Calculated properties

Sr2Mg6Sn3 (P31m) was studied in mBEEF, where its DOS within ~0.4 eV of EF equals 0.301 states/eV per atom.
Ni3In (P63/mmc) was studied in DFT-LDA, where its DOS within ~0.4 eV of EF equals 1.212 states/eV per atom and its largest local spin magnetic moment μ_spin equals 0.155 μB.
Within HSE, Y6Rh5Ga (C2/m) is found to have a DOS within ~0.4 eV of EF of 0.432 states/eV per atom.
A neutral As-on-Os antisite (As_Os) in skutterudite LaOs4As12 (34-atom cell) was studied in r²SCAN, where its DOS within ~0.4 eV of EF equals 0.173 states/eV per atom.
Within r²SCAN, a neutral Cu-on-In antisite (Cu_In) in AgCu3In (P-1) (30-atom cell) is found to have a DOS within ~0.4 eV of EF of 0.297 states/eV per atom.
Within HSE, a neutral vacant Au site (Va_Au) in Mg4Au2Zn (R-3m) (28-atom cell) is found to have a DOS within ~0.4 eV of EF of 0.287 states/eV per atom.
Pb substituting for In (site 2 of 4) in RhIn5 (Pmma) (1 in 20) was studied in GGA-PBEsol, where its DOS within ~0.4 eV of EF equals 0.359 states/eV per atom.
Within DFT-LDA, Ca3Ta3WN7Cl (Cm) (middle pair) is found to have a DOS within ~0.4 eV of EF of 0.235 states/eV per atom.
Within r²SCAN, a neutral vacant Ti site (Va_Ti) (7-fold site) in Ti4CuSi4 (C2/m) (27-atom cell) is found to have a DOS within ~0.4 eV of EF of 0.511 states/eV per atom.
Ta incorporated on the Y sublattice (Ta_Y) (13-fold site) in Y4Ir3Au (P4/mmm) (25% Ta) was studied in OFR2, where its DOS within ~0.4 eV of EF equals 0.616 states/eV per atom.
Within r²SCAN, Li substituting for Pd in Ag2PdSn (P-6m2) (1 in 9) (remark: doubtful) is found to have a DOS within ~0.4 eV of EF of 0.425 states/eV per atom.
LaCoIn5 (P4/mmm) was studied in HSEsol, where its DOS within ~0.4 eV of EF equals 0.347 states/eV per atom.
A neutral Cu-on-Ga antisite (Cu_Ga) (3-fold site) in Zr2Cu2Ga3 (P21/m) (28-atom cell) was studied in optB88-vdW, where its DOS within ~0.4 eV of EF equals 0.516 states/eV per atom.
Within GGA-PBEsol, a neutral Al-on-Sb antisite (Al_Sb) (next to 1 Al and 3 In) in InAl5P4Sb2 (P3m1) (48-atom cell) is found to have a DOS within ~0.4 eV of EF of 0.085 states/eV per atom.
Within HSE03, a neutral vacant Ag site (Va_Ag) (next to 2 Ag and 11 Co) in Co5NiAg2 (Cm) (24-atom cell) is found to have a DOS within ~0.4 eV of EF of 0.306 states/eV per atom, a spin polarisation in the vicinity of the Fermi level of -26.86 %, a total magnetization of the cell of 32.05 μB and a largest local spin magnetic moment μ_spin of 2.152 μB.
Au substituting for Co in BaLa2Co (R3m) (1 in 7) was studied in r²SCAN, where its DOS within ~0.4 eV of EF equals 1.125 states/eV per atom.